The reaction (O)2GaEt* + H2O → (O)2Ga(OH)* + C2H6 (co-reactant's ligand exchange; following O-H* + GaEt3 → O-GaEt2* + C2H6 and then O-H* + O-GaEt2* → (O)2GaEt* + C2H6; the grafted Ga is bonded to two O and two OH of the surface) on hydroxyl-covered β-Ga$_{2}$O$_{3}$(010) surface bearing 5.8 terminal and 5.8 bridging OH groups nm⁻² (slab model with a 1.37 nm² lateral cell) was studied in transition-state theory on rev-vdW-DF2//r²SCAN+rVV10 (remark: r2SCAN+rVV10 missed its lab check on barriers; a higher saddle may lie on the way; the barrier may be largely the molecule's release from another site), where its lg(k/s⁻¹), adsorbed state → TS, at 400 °C equals 3.1.
Within transition-state theory on r²SCAN+rVV10, the reaction N-HfCl2(NH2)* + NH3 → N-HfCl(NH2)2* + HCl (co-reactant's ligand exchange; following N-H* + HfCl4 → N-HfCl3* + HCl and then N-HfCl3* + NH3 → N-HfCl2(NH2)* + HCl; the grafted Hf is bonded to one N and three NH2 of the surface) on β-Si$_{3}$N$_{4}$(0001) with 6.0 surface NH$_{2}$ and 6.0 surface NH species per square nanometre (slab model with a 1.50 nm² lateral cell) (remark: this method missed its lab check on barriers; the products lie above the transition state) is found to have a log10(k/s⁻¹) from an intermediate at 300 °C of 3.5 and a log10(k/s⁻¹) from an intermediate at 400 °C of 4.9.
The reaction Cl* + H* → HCl(g) (recombinative desorption) at neighbouring atoms of two dimers in one row (Si-Cl and Si-H) on Ge(001) 2×1 surface with the first layer replaced by Si, without co-adsorbates (slab model with a 2.56 nm² lateral cell) was studied in transition-state theory on rev-vdW-DF2//r²SCAN+rVV10 (remark: r2SCAN+rVV10 missed its lab check on barriers; a state with two lone dangling bonds may have a lower, spin-polarized form; the products lie above the transition state; the saddle may be that of another motion), where its common logarithm of the reaction rate constant over the barrier (s⁻¹) at T = 300 °C equals -3.4, its common logarithm of the reaction rate constant over the barrier (s⁻¹) at T = 400 °C equals -0.8 and its common logarithm of the reaction rate constant over the barrier (s⁻¹) at T = 500 °C equals 1.1.
Within transition-state theory on HSE06-D3(BJ)//r²SCAN+rVV10, the reaction C2H5* + H* → C2H6(g) (recombinative desorption) at two neighbouring top atoms (Ga-C2H5 and Ga-H) on otherwise H-covered GaN(0001) (H on three top atoms in four, 1.05 nm² cell) (remark: r2SCAN+rVV10 missed its lab check on barriers) is found to have a common logarithm of the reaction rate constant over the barrier (s⁻¹) at T = 700 °C of 0.5, a common logarithm of the reaction rate constant over the barrier (s⁻¹) at T = 900 °C of 2.7 and a common logarithm of the reaction rate constant over the barrier (s⁻¹) at T = 1100 °C of 4.3.
The reaction H* + H* → H2(g) (recombinative desorption) with one atom from each of two neighbouring top atoms that aren't dimerised (SiH-H and GeH-H) on H-passivated Si(001)-(2×1) (slab model with a 2.36 nm² lateral cell) was studied in transition-state theory on ωB97M-V//r²SCAN+rVV10 (remark: r2SCAN+rVV10 missed its lab check on barriers; a lower path may exist), where its common logarithm of the reaction rate constant over the barrier (s⁻¹) at T = 400 °C equals -5.8, its common logarithm of the reaction rate constant over the barrier (s⁻¹) at T = 600 °C equals -1.4, its common logarithm of the reaction rate constant over the barrier (s⁻¹) at T = 800 °C equals 1.4 and its common logarithm of the reaction rate constant over the barrier (s⁻¹) at T = 1000 °C equals 3.3.
Within transition-state theory on r²SCAN+rVV10, the reaction SiH4(g) → SiH3* + H* (dissociative adsorption; SiH3 goes to the Ge atom and H to the Si atom) at the two atoms of one dimer (bare Si and bare Ge) on adsorbate-free Si$_{0.75}$Ge$_{0.25}$(001)-(2×1) with its in-plane lattice constrained to that of Si (−1.0%) (slab model with a 2.36 nm² lateral cell) (remark: this method missed its lab check on barriers; one random arrangement of the alloy) is found to have a lg(k/s⁻¹), adsorbed state → TS, at 800 °C of 10.6 and a lg(k/s⁻¹), adsorbed state → TS, at 1000 °C of 10.9.
Within transition-state theory on RPBE//r²SCAN+rVV10, the reaction PH3(g) → PH2* + H* (dissociative adsorption; PH2 goes to the Si atom and H to the Sb atom) at the two atoms of one dimer (bare Si and bare Sb) on clean Si(001)-(2×1) (slab model with a 2.36 nm² lateral cell) (remark: r2SCAN+rVV10 missed its lab check on barriers; the adsorbed state is at another site) is found to have a lg(k/s⁻¹), adsorbed state → TS, at 400 °C of 3.5, a lg(k/s⁻¹), adsorbed state → TS, at 600 °C of 5.6, a lg(k/s⁻¹), adsorbed state → TS, at 800 °C of 7.0 and a lg(k/s⁻¹), adsorbed state → TS, at 1000 °C of 7.9.
The etch step (*O)3Si(OH) + HF(g) + NH3(g) → (*O)2SiF(OH) + *OH + NH3(g) (HF breaking the Si-O back bond, with NH3 as the proton's relay) on a-SiO$_{2}$, surface OH number density = 4.1 per nm² (at one SiO₄ unit with initial-state Si–O distances of 1.60, 1.63, 1.64 and 1.64 Å, lateral cell area 1.45 nm²) was studied in transition-state theory on ωB97M-V//r²SCAN+rVV10 with a CCSD(T) cluster correction (remark: r2SCAN+rVV10 missed its lab check on barriers; a higher saddle may lie on the way; one patch of a glass that a learned potential made; one site of one small amorphous model; the products lie above the transition state; the saddle covers only a later part of the step; the surface is metastable, as it has a lower form), where its log10 of the rate coefficient in s⁻¹ for crossing the activation barrier from the adsorbed state, 25 °C equals -0.6, its log10 of the rate coefficient in s⁻¹ for crossing the activation barrier from the adsorbed state, 250 °C equals 5.1 and its log10 of the rate coefficient in s⁻¹ for crossing the activation barrier from the adsorbed state, 600 °C equals 8.1.
Within transition-state theory on rev-vdW-DF2//r²SCAN+rVV10, the etch step (*C)2SiF2 + HF(g) + H2O(g) → (*C)SiF3 + *CH + H2O(g) (HF breaking the Si-C back bond, with H2O as the proton's relay; once the site has reacted with 1 HF) on (0001) face of 4H-SiC with one hydrogen atom bonded to every surface silicon atom (simulation box with 0.98 nm² in-plane area) (remark: r2SCAN+rVV10 missed its lab check on barriers; on the hexagonally stacked one of this polytype's two terraces) is found to have a log₁₀[k(25 °C)/s⁻¹] for reaction from the adsorbed complex of -27.7, a log₁₀[k(250 °C)/s⁻¹] for reaction from the adsorbed complex of -11.6 and a log₁₀[k(600 °C)/s⁻¹] for reaction from the adsorbed complex of -3.0.
The etch step *RuOCl2 + *Cl → RuOCl3(g) (the Ru is an adatom, and takes Cl from the terrace) on Ru(0001) with 4.0 Cl/nm² on the terrace (periodic surface cell, 1.01 nm² in area) was studied in transition-state theory on RPBE//r²SCAN+rVV10 (remark: not checked against measurements; the products lie above the transition state; the saddle may be that of another motion), where its log10(k [s⁻¹]) of the activated step at 25 °C equals 0.5, its log10(k [s⁻¹]) of the activated step at 250 °C equals 5.7 and its log10(k [s⁻¹]) of the activated step at 600 °C equals 8.4.
The etch step *MoOCl3 + *Cl → MoOCl4(g) (the Mo is an adatom, and takes Cl from the terrace) on Mo(110) with 5.4 Cl per nm² on its terrace (1.12 nm² cell) was studied in transition-state theory on r²SCAN+rVV10 (remark: not checked against measurements; the products lie above the transition state; the saddle may be that of another motion), where its log10(k [s⁻¹]) of the activated step at 25 °C equals -2.6, its log10(k [s⁻¹]) of the activated step at 250 °C equals 3.9 and its log10(k [s⁻¹]) of the activated step at 600 °C equals 7.3.
The reaction NH2* → NH* + H* (decomposition of an adsorbed fragment; the group's H moves to a surface N atom that is three or more bonds from its site, and its N atom bonds to a surface Al atom that is two bonds from its site) at two bonded surface atoms (Al-NH2 and N-H) on otherwise adsorbate-free AlN(10-10) surface (slab model with a 1.23 nm² lateral cell) was studied in transition-state theory on HSE06-D3(BJ)//r²SCAN+rVV10 (remark: r2SCAN+rVV10 missed its lab check on barriers), where its log10(k/s⁻¹) from an intermediate at 1100 °C equals 7.6, its log10(k/s⁻¹) from an intermediate at 1350 °C equals 8.5 and its log10(k/s⁻¹) from an intermediate at 1600 °C equals 9.1.
The etch step *CuI + *I → CuI2(g) (the Cu is an adatom, and takes I from the terrace) on Cu(111) with 1.1 I/nm² on the terrace (periodic surface cell, 0.88 nm² in area) was studied in transition-state theory on r²SCAN+rVV10 (remark: not checked against measurements; the products lie above the transition state), where its log10(k [s⁻¹]) of the activated step at 25 °C equals 11.1, its log10(k [s⁻¹]) of the activated step at 250 °C equals 11.7 and its log10(k [s⁻¹]) of the activated step at 600 °C equals 12.0.
The reaction Sn (adatom) + Si (top layer) → Sn (top layer) + Si (adatom) (an adatom's exchange into the top layer) on bare Si(001)-(2×1) surface, biaxial strain −3.0% (slab model with a 2.22 nm² lateral cell) was studied in transition-state theory on rev-vdW-DF2//r²SCAN+rVV10 (remark: not checked against measurements), where its common logarithm of the reaction rate constant over the barrier (s⁻¹) at T = 400 °C equals 2.2, its common logarithm of the reaction rate constant over the barrier (s⁻¹) at T = 600 °C equals 4.7, its common logarithm of the reaction rate constant over the barrier (s⁻¹) at T = 800 °C equals 6.2 and its common logarithm of the reaction rate constant over the barrier (s⁻¹) at T = 1000 °C equals 7.2.
The reaction In (adatom) + Ga (top layer) → In (top layer) + Ga (adatom) (an adatom's exchange into the top layer) on unpassivated clean GaAs(110) surface (slab model with a 1.35 nm² lateral cell) was studied in transition-state theory on HSE06-D3(BJ)//r²SCAN+rVV10 (remark: not checked against measurements), where its common logarithm of the reaction rate constant over the barrier (s⁻¹) at T = 400 °C equals 1.3, its common logarithm of the reaction rate constant over the barrier (s⁻¹) at T = 550 °C equals 3.4 and its common logarithm of the reaction rate constant over the barrier (s⁻¹) at T = 700 °C equals 4.9.
Within transition-state theory on r²SCAN+rVV10, the reaction O-HfI3* + H2O → O-HfI2(OH)* + HI (co-reactant's ligand exchange; following O-H* + HfI4 → O-HfI3* + HI; the grafted Hf is bonded to two O and one OH of the surface) on hydroxylated monoclinic HfO$_{2}$(-111) surface with terminal and bridging OH densities of 2.3 and 2.3 nm⁻², respectively (slab model with a 1.31 nm² lateral cell) (remark: this method missed its lab check on barriers; the barrier may be largely the molecule's release from another site; the products lie above the transition state) is found to have a lg(k/s⁻¹), adsorbed state → TS, at 100 °C of -3.8, a lg(k/s⁻¹), adsorbed state → TS, at 200 °C of -0.1, a lg(k/s⁻¹), adsorbed state → TS, at 300 °C of 2.3 and a lg(k/s⁻¹), adsorbed state → TS, at 400 °C of 4.0.
Within transition-state theory on HSE06-D3(BJ)//r²SCAN+rVV10, the reaction CH3* → CH2* + H* (decomposition of an adsorbed fragment; the group's H moves to a surface C atom that is bonded to its site) at the two atoms of one dimer (C-CH3 and bare C) on otherwise H-covered diamond(001)-2×1 (slab model with a 1.01 nm² lateral cell) (remark: r2SCAN+rVV10 missed its lab check on barriers) is found to have a common logarithm of the reaction rate constant over the barrier (s⁻¹) at T = 700 °C of 5.0, a common logarithm of the reaction rate constant over the barrier (s⁻¹) at T = 900 °C of 6.3 and a common logarithm of the reaction rate constant over the barrier (s⁻¹) at T = 1100 °C of 7.3.
Within transition-state theory on HSE06-D3(BJ)//r²SCAN+rVV10, the reaction HfCl4 → HfCl3* + Cl* (dissociative adsorption) on bare rutile SnO2(110) (slab model with a 1.29 nm² lateral cell) (remark: r2SCAN+rVV10 missed its lab check on barriers; sensitive to the slab's thickness; the saddle may be that of another motion) is found to have a lg(k/s⁻¹), adsorbed state → TS, at 100 °C of 6.6, a lg(k/s⁻¹), adsorbed state → TS, at 200 °C of 8.0, a lg(k/s⁻¹), adsorbed state → TS, at 300 °C of 9.0 and a lg(k/s⁻¹), adsorbed state → TS, at 400 °C of 9.6.
The reaction H* + H* → H2(g) (recombinative desorption) at the two atoms of one dimer (Ge-H and Ge-H) on H-covered Ge(001)-2×1 (2.56 nm² cell) was studied in transition-state theory on rev-vdW-DF2//r²SCAN+rVV10 (remark: r2SCAN+rVV10 missed its lab check on barriers), where its common logarithm of the reaction rate constant over the barrier (s⁻¹) at T = 300 °C equals -1.6, its common logarithm of the reaction rate constant over the barrier (s⁻¹) at T = 400 °C equals 0.7 and its common logarithm of the reaction rate constant over the barrier (s⁻¹) at T = 500 °C equals 2.4.
The reaction Ga (adatom) + In (top layer) → Ga (top layer) + In (adatom) (an adatom's exchange into the top layer) on unpassivated clean InN(11-20) surface (slab model with a 1.40 nm² lateral cell) was studied in transition-state theory on RPBE//r²SCAN+rVV10 (remark: not checked against measurements), where its log10(k/s⁻¹) from an intermediate at 400 °C equals 4.0, its log10(k/s⁻¹) from an intermediate at 550 °C equals 5.6 and its log10(k/s⁻¹) from an intermediate at 700 °C equals 6.6.
Within transition-state theory on RPBE//r²SCAN+rVV10, the reaction Sn (adatom) + Ga (top layer) → Sn (top layer) + Ga (adatom) (an adatom's exchange into the top layer) on unpassivated clean GaSb(110) surface (slab model with a 1.58 nm² lateral cell) (remark: not checked against measurements) is found to have a common logarithm of the reaction rate constant over the barrier (s⁻¹) at T = 400 °C of 5.6, a common logarithm of the reaction rate constant over the barrier (s⁻¹) at T = 550 °C of 6.9 and a common logarithm of the reaction rate constant over the barrier (s⁻¹) at T = 700 °C of 7.8.
The reaction OMe* + H* → MeOH (ligand's removal by adsorbed hydrogen; following MeOH → OMe* + H*) on W(110) clean surface (slab model with a 1.13 nm² lateral cell) was studied in transition-state theory on r²SCAN+rVV10 (remark: not checked against measurements; the products lie above the transition state), where its common logarithm of the reaction rate constant over the barrier (s⁻¹) at T = 100 °C equals -12.5, its common logarithm of the reaction rate constant over the barrier (s⁻¹) at T = 200 °C equals -7.0, its common logarithm of the reaction rate constant over the barrier (s⁻¹) at T = 300 °C equals -3.4 and its common logarithm of the reaction rate constant over the barrier (s⁻¹) at T = 400 °C equals -0.9.
The reaction AsH3(g) → AsH2* + H* (dissociative adsorption) at the two atoms of one dimer (bare Si and bare Si) on clean Si(001)-2×1 having a lone arsenic atom in the subsurface position just under the site (slab model with a 2.36 nm² lateral cell) was studied in transition-state theory on RPBE//r²SCAN+rVV10 (remark: r2SCAN+rVV10 missed its lab check on barriers; its electronic state is in doubt), where its lg(k/s⁻¹), adsorbed state → TS, at 400 °C equals 8.7, its lg(k/s⁻¹), adsorbed state → TS, at 600 °C equals 9.7 and its lg(k/s⁻¹), adsorbed state → TS, at 800 °C equals 10.3.
Within transition-state theory on r²SCAN+rVV10, the reaction Mg (adatom) + In (top layer) → Mg (top layer) + In (adatom) (an adatom's exchange into the top layer) on unpassivated clean InAs(110) surface (slab model with a 1.57 nm² lateral cell) (remark: not checked against measurements) is found to have a common logarithm of the reaction rate constant over the barrier (s⁻¹) at T = 400 °C of 5.4, a common logarithm of the reaction rate constant over the barrier (s⁻¹) at T = 550 °C of 6.7 and a common logarithm of the reaction rate constant over the barrier (s⁻¹) at T = 700 °C of 7.6.
The reaction O-H* + O-Hf(NEtMe)3* → (O)2Hf(NEtMe)2* + HNEtMe (later ligand exchange; following O-H* + Hf(NEtMe)4 → O-Hf(NEtMe)3* + HNEtMe; the grafted Hf is bonded to two O and one OH of the surface) on hydroxylated monoclinic ZrO2(001), with 7.5 bridging OH per nm² (1.07 nm² cell) was studied in transition-state theory on RPBE//r²SCAN+rVV10 (remark: r2SCAN+rVV10 missed its lab check on barriers), where its common logarithm of the reaction rate constant over the barrier (s⁻¹) at T = 100 °C equals 10.5, its common logarithm of the reaction rate constant over the barrier (s⁻¹) at T = 200 °C equals 11.0, its common logarithm of the reaction rate constant over the barrier (s⁻¹) at T = 300 °C equals 11.3 and its common logarithm of the reaction rate constant over the barrier (s⁻¹) at T = 400 °C equals 11.6.
Within transition-state theory on rev-vdW-DF2//r²SCAN+rVV10, the etch step *In + *PH + HCl(g) + H2O(g) → *In-Cl + *PH-H + H2O(g) (HCl splitting its H-Cl bond over In and PH, with H2O as the proton's relay) on InP(100)-(2×2), ending in P dimers with one H each (1.39 nm² cell) (remark: not checked against measurements; a lower path may exist) is found to have a log10 of the rate coefficient in s⁻¹ for crossing the activation barrier from the adsorbed state, 25 °C of 1.0, a log10 of the rate coefficient in s⁻¹ for crossing the activation barrier from the adsorbed state, 250 °C of 5.8 and a log10 of the rate coefficient in s⁻¹ for crossing the activation barrier from the adsorbed state, 600 °C of 8.3.
Within transition-state theory on ωB97M-V//r²SCAN+rVV10, the ligand transfer F* + Hacac → acac* + HF, which hands acac to a top Y atom (originally bonded to 8 F) on YF$_{3}$ (010) (periodic surface cell, 1.66 nm² in area) (remark: r2SCAN+rVV10 missed its lab check on barriers; the products lie above the transition state) is found to have a log10 of the rate coefficient in s⁻¹ for crossing the activation barrier from the adsorbed state, 150 °C of 5.1, a log10 of the rate coefficient in s⁻¹ for crossing the activation barrier from the adsorbed state, 250 °C of 6.4 and a log10 of the rate coefficient in s⁻¹ for crossing the activation barrier from the adsorbed state, 350 °C of 7.3.
The etch step *Ir + *O → IrO(g) (the Ir is an adatom, and takes O from the terrace) on Ir(111) with 1.0 O/nm² on the terrace (periodic surface cell, 1.02 nm² in area) was studied in transition-state theory on RPBE//r²SCAN+rVV10 (remark: not checked against measurements; a higher saddle may lie on the way; its electronic state is in doubt; the products lie above the transition state), where its log10(k [s⁻¹]) of the activated step at 25 °C equals 3.7, its log10(k [s⁻¹]) of the activated step at 250 °C equals 7.7 and its log10(k [s⁻¹]) of the activated step at 600 °C equals 9.8.
The etch step *TiF + *F → TiF2(g) (the Ti is an adatom, and takes F from the terrace) on Ti(0001) with 7.6 F/nm² on the terrace (periodic surface cell, 1.19 nm² in area) was studied in transition-state theory on r²SCAN+rVV10 (remark: not checked against measurements; r2SCAN+rVV10's magnetism here may be an artefact; the initial surface has a lower form; the products lie above the transition state), where its log10(k [s⁻¹]) of the activated step at 25 °C equals 3.0, its log10(k [s⁻¹]) of the activated step at 250 °C equals 7.4 and its log10(k [s⁻¹]) of the activated step at 600 °C equals 9.7.